First-principles data

LaPtAg2 [Cmcm]; DFT (r2SCAN); atomic volume: 21.7 Å3/atom
Cs2GaTiI6 [Immm]; r2SCAN+U+rVV10; atomic volume: 41.4 Å3/atom
Tl3La2AcS6 [C2/m]; r2SCAN+rVV10; atomic volume: 29.5 Å3/atom
Sc4HfPd5 [P4/mmm]; DFT (r2SCAN); atomic volume: 18.0 Å3/atom
NiGa2 [Fm-3m]; DFT (r2SCAN); atomic volume: 14.8 Å3/atom
V4O3F5 [Cm]; r2SCAN+U; atomic volume: 11.3 Å3/atom
La3AgAl [C2/m]; DFT (r2SCAN); atomic volume: 29.3 Å3/atom
Y4Si7 [C2/m]; DFT (r2SCAN); atomic volume: 20.1 Å3/atom
Sr2Ir5Ga4 [Fmmm]; DFT (r2SCAN); atomic volume: 19.0 Å3/atom
Pt6AgAuB2 [P6/mmm]; DFT (r2SCAN); atomic volume: 14.7 Å3/atom
Mn7Fe(PO4)12 [P1]; r2SCAN+U; atomic volume: 11.4 Å3/atom
Li3LaSb2 [P-3m1]; DFT (r2SCAN); atomic volume: 23.2 Å3/atom
Ca3Au4Ga7 [C2/m]; DFT (r2SCAN); atomic volume: 19.6 Å3/atom
C7H5NOS [P-1]; r2SCAN+rVV10; atomic volume: 10.4 Å3/atom
CaSn7 [Fm-3m]; DFT (r2SCAN); atomic volume: 27.0 Å3/atom
Mn3Ni12Zn [P4/mmm]; DFT (r2SCAN); atomic volume: 11.1 Å3/atom